Calculated properties

Within PBEsol+DMFT, Co7 V1 in P-6m2 is found to have a largest lasting moment of a d shell in the paramagnet of 0.629 μB and a largest instantaneous moment of a d shell of 1.885 μB. Within PBEsol+DMFT, Fe2 Ni3 Pt2 in I4/mmm is found to have a largest lasting moment of a d shell in the paramagnet of 2.298 μB and a largest instantaneous moment of a d shell of 2.663 μB. Fe substituting for Co (next to 9 Co and 3 Ni) in Co3PdNi in R3m (16.7% Fe) was studied in PBEsol+DMFT, where its largest lasting moment of a d shell in the paramagnet equals 1.983 μB and its largest instantaneous moment of a d shell equals 2.472 μB. Within PBEsol+DMFT, substitutional Sb on the Mo site (site 2 of 2) in Mo3 S6 Se2 V1 in P-6m2 (1/9 substitution) is found to have a largest lasting moment of a d shell in the paramagnet of 0.527 μB and a largest instantaneous moment of a d shell of 1.834 μB. Al10 Au2 Mn1 in P1 (dopants close together) was studied in PBEsol+DMFT (remark: doubtful: the result may owe much to the strain of another method's geometry), where its largest lasting moment of a d shell in the paramagnet equals 1.347 μB and its largest instantaneous moment of a d shell equals 2.328 μB. Substitutional Co on the Ru site in Pd1 Ru1 Zr2 in P4/mmm (1/8 substitution) was studied in PBEsol+DMFT, where its largest lasting moment of a d shell in the paramagnet equals 0.944 μB and its largest instantaneous moment of a d shell equals 1.626 μB. Within PBEsol+DMFT, a neutral vacancy on the Pd sublattice (next to 1 Fe and 11 Pd) in Fe1 Pd8 in I4/mmm (periodic cell with 27 atoms) is found to have a largest lasting moment of a d shell in the paramagnet of 3.034 μB and a largest instantaneous moment of a d shell of 3.132 μB. A sheet of VSn2Se6 in C2/m (2 layers) was studied in PBEsol+DMFT, where its largest lasting moment of a d shell in the paramagnet equals 1.173 μB, its largest instantaneous moment of a d shell equals 2.030 μB and its mass enhancement of the quasiparticles equals 2.082. Within PBEsol+DMFT, Mn1 Sc2 Si2 Ti1 in P-4m2 is found to have a largest lasting moment of a d shell in the paramagnet of 1.566 μB and a largest instantaneous moment of a d shell of 2.514 μB. Within PBEsol+DMFT, ordered V2Ge0.5Si0.5N in P-6m2 is found to have a largest lasting moment of a d shell in the paramagnet of 0.290 μB and a largest instantaneous moment of a d shell of 1.844 μB. Substitutional Hf on the Gd site in Gd1 In1 Pd2 in Fm-3m (1/8 substitution) was studied in PBEsol+DMFT, where its largest lasting moment of a d shell in the paramagnet equals 0.014 μB and its largest instantaneous moment of a d shell equals 0.743 μB. Within PBEsol+DMFT, neutral interstitial O in B6 Fe3 Ni20 in Fm-3m (periodic cell with 29 atoms) is found to have a largest lasting moment of a d shell in the paramagnet of 2.600 μB and a largest instantaneous moment of a d shell of 2.818 μB. Substitutional Pb on the Ga site in Fe3 Ga1 in Pm-3n (1/8 substitution) was studied in PBEsol+DMFT, where its largest lasting moment of a d shell in the paramagnet equals 1.590 μB and its largest instantaneous moment of a d shell equals 2.246 μB. Within PBEsol+DMFT, Fe5Co3Ni2 in C2/m is found to have a largest lasting moment of a d shell in the paramagnet of 2.427 μB and a largest instantaneous moment of a d shell of 2.682 μB. Within PBEsol+DMFT, substitutional Ti on the Pt site in Al1 Pt3 in Pm-3m (x_Ti = 8.33%) is found to have a largest lasting moment of a d shell in the paramagnet of 0.075 μB and a largest instantaneous moment of a d shell of 1.520 μB. Within PBEsol+DMFT, O1 Ti1 Zr1 in P3m1 is found to have a largest lasting moment of a d shell in the paramagnet of 0.089 μB, a largest instantaneous moment of a d shell of 1.526 μB and a mass enhancement of the quasiparticles of 1.144.